[PBEsol] Hf1 Pd6 Ti1 Zn4 (I4/mmm, tetragonal): volume = 14.5 Å³/atom